DFT results

According to PBEsol + non-self-consistent spin-orbit coupling on rescaled r2SCAN geometries, a freestanding 2.97 nm (110) film of AlOs (space group Pm-3m) (14-monolayer film, J ∥ [1-10], 300 K) (remark: not checked against measurements) has a ballistic conductance divided by width (G_b/W) of 32.0 G₀/nm, a ballistic electrical conductance divided by cross-section area of 0.836 ×10¹⁵ S/m², a per-area ballistic conductance ratio (G/A)/(G/A)_bulk of 0.669 and a σ/σ_bulk (same constant τ) of 0.529. According to RPBE on rescaled r2SCAN geometries, a free-standing 2.92 nm thick (111) film of TaN (space group Fm-3m) (23 atomic layers, both faces Ta-terminated, 300 K, current along [10-1]) (remark: not checked against measurements) has a ballistic conductance divided by width (G_b/W) of 34.9 G₀/nm, a ballistic electrical conductance divided by cross-section area of 0.918 ×10¹⁵ S/m², a per-area ballistic conductance ratio (G/A)/(G/A)_bulk of 0.568 and a σ/σ_bulk (same constant τ) of 0.386. According to PBEsol on rescaled r2SCAN geometries, a freestanding 1.24 nm (111) film of titanium disilicide (TiSi2) (space group Fddd) (a < b < c setting, 20 atomic layers, Si-terminated on both faces with the cut 0.28 Å above the next Si layer, ordered O adlayer of 4.4 atoms/nm² on the top face, 300 K, current along [10-1]) (remark: not checked against measurements; partly reconstructed from the ideal cut) has a G_ball/W (ΔE_F = -0.2 eV) of 6.76 G₀/nm, a G_ball/W (ΔE_F = -0.1 eV) of 6.12 G₀/nm, a G_ball/W (ΔE_F = +0.1 eV) of 5.13 G₀/nm and a G_ball/W (ΔE_F = +0.2 eV) of 4.48 G₀/nm. According to r2SCAN, a freestanding 1.06 nm (100) film of titanium mononitride (TiN) (space group Fm-3m) (5-atomic-layer slab, ordered H adsorption on the top side at a coverage of 5.6 × 10¹⁴ atoms/cm², conduction along [001] at 300 K) (remark: not checked against measurements; the adsorbed layer is unstable against desorbing as molecules) has a G_ball/W (ΔE_F = -0.2 eV) of 12.4 G₀/nm, a G_ball/W (ΔE_F = -0.1 eV) of 13.1 G₀/nm, a G_ball/W (ΔE_F = +0.1 eV) of 14.6 G₀/nm and a G_ball/W (ΔE_F = +0.2 eV) of 15.4 G₀/nm. At the r2SCAN on rescaled PBEsol geometries level, a freestanding 0.49 nm (110) film of nickel (Ni) (space group Fm-3m) (4-monolayer film, J ∥ [001], 300 K) (remark: not checked against measurements) shows a G_ball/W (ΔE_F = -0.2 eV) of 7.19 G₀/nm, a G_ball/W (ΔE_F = -0.1 eV) of 7.49 G₀/nm, a G_ball/W (ΔE_F = +0.1 eV) of 8.54 G₀/nm and a G_ball/W (ΔE_F = +0.2 eV) of 8.24 G₀/nm. At the PBEsol on rescaled r2SCAN geometries level, a freestanding 0.52 nm (010) film of palladium monosilicide (PdSi) (space group Pnma) (3-monolayer film, J ∥ [100], 300 K) (remark: not checked against measurements) shows a ballistic conductance divided by width (G_b/W) of 2.41 G₀/nm, a ballistic electrical conductance divided by cross-section area of 0.363 ×10¹⁵ S/m², a per-area ballistic conductance ratio (G/A)/(G/A)_bulk of 0.601 and a σ/σ_bulk (same constant τ) of 0.277. According to PBEsol + non-self-consistent spin-orbit coupling, a freestanding 1.13 nm (111) film of platinum (Pt) (space group Fm-3m) (5-atomic-layer slab, ordered F adsorption on the top side at a coverage of 7.5 × 10¹⁴ atoms/cm², conduction along [10-1] at 300 K) (remark: not checked against measurements) has a ballistic conductance divided by width (G_b/W) of 18.3 G₀/nm, a ballistic electrical conductance divided by cross-section area of 1.25 ×10¹⁵ S/m², a per-area ballistic conductance ratio (G/A)/(G/A)_bulk of 0.711, a σ/σ_bulk (same constant τ) of 0.488 and a ballistic conductance normalised by that of the bare film for the same transport direction of 0.800. At the r2SCAN level, a freestanding 1.87 nm (110) film of osmium monosilicide (OsSi) (space group Pm-3m) (9-monolayer film, J ∥ [1-10], 300 K) (remark: not checked against measurements) shows a G_ball/W (ΔE_F = -0.2 eV) of 14.8 G₀/nm, a G_ball/W (ΔE_F = -0.1 eV) of 12.9 G₀/nm, a G_ball/W (ΔE_F = +0.1 eV) of 9.68 G₀/nm and a G_ball/W (ΔE_F = +0.2 eV) of 9.40 G₀/nm. At the RPBE on rescaled r2SCAN geometries level, a freestanding 4.1 nm (001) film of tantalum arsenide (TaAs) (space group I41md) (28 atomic layers thick, inequivalent surfaces, Ta termination on top, in-plane current along the less conductive <100> direction at 300 K) (remark: not checked against measurements; the relaxation wasn't fully converged) shows a ballistic conductance divided by width (G_b/W) of 8.35 G₀/nm, a ballistic electrical conductance divided by cross-section area of 0.156 ×10¹⁵ S/m², a per-area ballistic conductance ratio (G/A)/(G/A)_bulk of 3.86, a σ/σ_bulk (same constant τ) of 2.88 and a G↑/(G↑ + G↓) in the ballistic limit (↑ = majority spin) of 48 %. At the RPBE on rescaled r2SCAN geometries level, a freestanding 1.78 nm (110) film of zirconium mononitride (ZrN) (space group Fm-3m) (11-monolayer film, J ∥ [1-10], 300 K) (remark: not checked against measurements) shows a G_ball/W (ΔE_F = -0.2 eV) of 17.8 G₀/nm, a G_ball/W (ΔE_F = -0.1 eV) of 17.9 G₀/nm, a G_ball/W (ΔE_F = +0.1 eV) of 19.8 G₀/nm and a G_ball/W (ΔE_F = +0.2 eV) of 19.1 G₀/nm. At the PBEsol + non-self-consistent spin-orbit coupling on rescaled r2SCAN geometries level, a freestanding 1.12 nm (110) film of tungsten (W) (space group Im-3m) (5-atomic-layer slab, ordered N adsorption on the top side at a coverage of 7 × 10¹⁴ atoms/cm², conduction along [1-1-1] at 300 K) (remark: not checked against measurements) shows a G_ball/W (ΔE_F = -0.2 eV) of 11.3 G₀/nm, a G_ball/W (ΔE_F = -0.1 eV) of 11.4 G₀/nm, a G_ball/W (ΔE_F = +0.1 eV) of 11.5 G₀/nm and a G_ball/W (ΔE_F = +0.2 eV) of 11.5 G₀/nm. According to PBEsol + non-self-consistent spin-orbit coupling on rescaled r2SCAN geometries, a freestanding 3.05 nm (112) film of HfAl3 (space group I4/mmm) (D0₂₂ structure, 13 atomic layers, 300 K, current along [11-1]) (remark: not checked against measurements) has a ballistic conductance divided by width (G_b/W) of 12.8 G₀/nm, a ballistic electrical conductance divided by cross-section area of 0.326 ×10¹⁵ S/m², a per-area ballistic conductance ratio (G/A)/(G/A)_bulk of 0.680 and a σ/σ_bulk (same constant τ) of 0.453.